Task: estimate the AM05 result for a neutral Cs interstitial in Cs3CdCl5 in I4/mcm (36-atom cell).
Answer: calculated widest gap near the Fermi level 2.583 eV and calculated gap between filled and empty levels 0.428 eV

Q: What does LDA give for a Li dopant on a Zn site in PbZn3S4 in P-43m, #215 (substituted fraction x = 1/12)?
A: The calculated widest gap near the Fermi level is 0.921 eV and the calculated gap between filled and empty levels is 0.000 eV.

Q: What does r2SCAN+D3(BJ) give for Mo4S5SeTe2 in Pm, #6?
A: The calculated widest gap near the Fermi level is 0.633 eV and the calculated gap between filled and empty levels is 0.633 eV.

Q: What does DD-r2SCANH give for orthorhombic perovskite ZnGeO3?
A: The calculated widest gap near the Fermi level is 4.948 eV and the calculated gap between filled and empty levels is 4.948 eV.

Q: What does PBEsol give for a Hg dopant on an Al site in CrAlF6 in P-31c, #163 (substituted fraction x = 1/6)?
A: The calculated widest gap near the Fermi level is 1.797 eV and the calculated gap between filled and empty levels is 0.000 eV.

Task: estimate the HSE06 result for Cl substituting for F (site 2 of 6) in Ba2TiOF6 in Cc (1 in 24).
Answer: calculated widest gap near the Fermi level 5.362 eV and calculated gap between filled and empty levels 5.362 eV

Task: estimate the HSE06 result for an Au dopant on a Ga site in alpha-GaN (12.5% Au doping).
Answer: calculated widest gap near the Fermi level 1.231 eV and calculated gap between filled and empty levels 0.000 eV
In experiments on undoped GaN (P63mc), the band gap is 3.36 eV (300 K, direct).

Q: What does HSE06 give for an In dopant on a Sn site in orthorhombic SrSnO3 in Pnma, #62 (substituted fraction x = 1/8)?
A: The calculated widest gap near the Fermi level is 3.598 eV and the calculated gap between filled and empty levels is 0.000 eV.
Measurements on undoped SrSnO3 (Pnma) find a band gap of 4.16 eV.

Task: estimate the r2SCAN50 result for Co substituting for Ga (4-fold site) in Ga4VO8 in C2/m (1 in 8) (remark: doubtful).
Answer: calculated widest gap near the Fermi level 5.531 eV

Task: estimate the HSE06 result for a neutral Ga vacancy defect (site 2 of 5) in Ga5Al2As2Sb5 in P1, #1 (supercell size: 28 atoms).
Answer: calculated widest gap near the Fermi level 0.686 eV and calculated gap between filled and empty levels 0.000 eV

Q: What does vdW-DF-C09 give for Cd4SeTe3 in Pm?
A: The calculated widest gap near the Fermi level is 0.356 eV and the calculated gap between filled and empty levels is 0.356 eV.

Task: estimate the SCAN0 result for a Co dopant on a Cu site in ScCuHfSe4 in Imma, #74 (substituted fraction x = 1/4) (remark: doubtful: the moment doesn't fit the electron count, so bands are partly filled on this k-mesh).
Answer: calculated widest gap near the Fermi level 0.889 eV, calculated gap between filled and empty levels 0.000 eV, net spin moment of the cell 2.5 μB and largest spin moment on one atom 2.415 μB

Q: What does DD-r2SCANH give for In substituting for Zr in ZrV2O7 in Pa-3 (1 in 4)?
A: The calculated widest gap near the Fermi level is 3.852 eV, the net spin moment of the cell is 1 μB and the largest spin moment on one atom is 0.098 μB.
As measured, undoped ZrV2O7 (Pa-3) has an optical gap of 2.05 eV (ceramic, 298 K, UV-vis absorption).

Q: What does evGW0@r2SCAN give for Zn2Si2As3Sb in C2, #5?
A: The calculated widest gap near the Fermi level is 1.201 eV and the calculated gap between filled and empty levels is 1.201 eV.

Task: estimate the HSE06 result for a neutral Cl vacancy defect in Cs2SrCdCl6 in Fm-3m, #225 (supercell size: 30 atoms).
Answer: calculated widest gap near the Fermi level 2.777 eV, calculated gap between filled and empty levels 1.075 eV, net spin moment of the cell 1 μB and largest spin moment on one atom 0.260 μB

Task: estimate the r2SCAN0 result for an I dopant on a Br site in H4CoO2Br2 in C2/m, #12 (substituted fraction x = 1/6) (remark: doubtful).
Answer: calculated widest gap near the Fermi level 5.203 eV